Crystal, Symmetry, Case, Method, Remark, Result
Mo1 S6 Ti1 V1, P3m1, -, MS0, -, magnetic moment 0.1 Bohr magnetons per atom
C7H4F2Se, P2_1/m, at 1 gigapascals, HLE17, doubtful, hole effective mass (harmonic mean over directions) 7.491 m₀
S4 Sb1 Sr1, P-1, "(001) biaxial strain, ε∥ = +3%, ε⊥ = 0", DFT-LDA, -, hole effective mass (harmonic mean over directions) 1.424 m₀
WNi7, P-6m2, -1.5% uniaxial strain along [1-100], r²SCAN, -, a-axis length 4.964 Å; c-axis lattice parameter 4.077 Å; density ρ 11.23 g/cm^3; average nearest-neighbor distance ⟨dNN⟩ 2.458 Å; shortest Ni–X distance (X in the first shell) 2.437 Å; distance from nickel to the furthest atom in its first coordination sphere 2.573 Å
Co3 Ni2 Pd1, P2/m, -, GGA-PBEsol, -, bulk modulus 226 GPa
Hf1 Ta4 W5, P4/mmm, applied [100]–[001] shear of +2.4%, r²SCAN, -, average nearest-neighbor distance ⟨dNN⟩ 2.775 Å; shortest W–X distance (X in the first shell) 2.751 Å; distance from tungsten to the furthest atom in its first coordination sphere 3.507 Å
CH4N2S, Pmc21, -, HSE06+D3, -, mean atomic volume 11 Å3/atom
MnAl, Pm-3m, -, SCAN, -, mean atomic volume 14 Å3/atom
Cd2 Ge1 P4 Sn1, P1, -, SG4, -, energy per atom referenced to the I-4 atomic arrangement 48.26 meV per atom
Cl6 Ga1 Ru1, R-3, -, r2SCAN+D3(BJ), -, E_form -1.0 eV atom⁻¹
Bi1 K1 S1 Te1, P2_1/m, -, GGA-PBEsol, -, mean atomic volume 31 Å3/atom
Co2 Pu1, Fd-3m, -, v2-sregTM, doubtful, magnetic moment 1.1 Bohr magnetons per atom
Cd1 F6 Mo1, R-3, under biaxial strain of -0.8% in the (0001) plane, HSE, doubtful: it relaxed to a cell whose proportions differ from the given one's by over 8%, mean atomic volume 16 Å3/atom
CrAg3Te4, P-43m, -, MACE-MPA-0 (machine-learned potential), -, mean atomic volume 36 Å3/atom
Co1 Hf1 Sc1 Zn1, P4mm, -, MACE-MPA-0 (machine-learned potential), without LO-TO splitting, ω_max(Γ) 191 1/cm
CH3Cl, Cmc2_1, at 3 gigapascals, rVV10, -, theoretical direct band gap 5.567 eV